Computed values

[transition-state theory on r2SCAN-D4//PBE0-D3(BJ)] gas-phase reaction Ti(NMe2)3(OEt) → TiH(NMe2)3 + MeCHO (remark: not checked against measurements; the saddle lies below the separated products): log10 k_uni (s⁻¹) in the high-pressure limit at 200 °C = -11.9, log10 k_uni (s⁻¹) in the high-pressure limit at 300 °C = -7.5, log10 k_uni (s⁻¹) in the high-pressure limit at 400 °C = -4.4
[rev-vdW-DF2] α-cristobalite SiO2(101) surface with 4.9 single silanol groups per nm², band of the umbrella of CH3 bonded to N (4 modes per cell) at the reacting site after the step O-H* + HfCp(NMe2)3 → O-Hf(C5H5)(NMe2)2* + HNMe2, computational cell 1.6 nm² in area (remark: such values missed their lab check in r2SCAN+rVV10; the product may have lower forms): intensity-weighted band center in the harmonic approximation = 1404 cm^-1
[r2SCAN+rVV10] MeNH2 adsorbed on bare RuAl(110), 1.00 intact molecules per nm² (remark: this method missed its lab check): adsorption energy, negative when adsorption is favourable = -1.36 eV
[r2SCAN+rVV10] GaF3(01-12) at its fivefold site, top Ga atom (originally bonded to 5 F), periodic surface cell, 2.01 nm² in area: net Bader charge on the Ga atom = 2.23 e, length of the shortest bond between Ga and a surface atom = 1.83 Å
[DD-PBE0 on HSE06 geometries] Si-I, tantalum in an interstitial position (Ta_i), charge +1, spin 1, about C3v symmetry, nucleus: Si with 4 Si at 2.35 to 2.36 Å, 4.52 Å from the atom with the most spin, mean of 3 alike (remark: the ground state is unsure; sensitive to the k-mesh; the isotropic part lacks core polarization): isotropic hyperfine interaction with the ²⁹Si nucleus = 3.45 MHz, A_dip(²⁹Si) (A∥ = A_iso + 2A_dip) = 0.24 MHz
[LC-ωPBE-D3(BJ)/SMD//B3LYP-D4 with no outer waters] aqueous conversion of [SbF2(OH)(H2O)2] (distorted square pyramidal, singlet) to [SbF2(OH)(H2O)] (seesaw, singlet), stoichiometry completed with H₂O(l) (remark: not checked against measurements): Gibbs energy change under standard-state conditions at 25 °C = -12.9 kJ/mol
[rev-vdW-DF2//r2SCAN+rVV10] clean Si(001)-(2×1) with a subsurface C atom under the reaction site, reaction BH3(g) → BH2* + H* (dissociative adsorption) at the two atoms of one dimer (bare Si and bare Si), slab model with a 2.36 nm² lateral cell (remark: r2SCAN+rVV10 missed its lab check on barriers): energy barrier measured from the adsorbed state = 0.19 eV, ETS relative to separated reactants = -1.98 eV, activation energy of the reverse reaction = 0.10 eV
[ωB97M-V//ωB97X-D3(BJ)] gas-phase dissociative electron attachment e⁻ + SiI(OMe)3 → SiI(OMe)2⁻ + OCH3 (remark: not checked against measurements): thermodynamic energy threshold E_thr at 0 K = 2.62 eV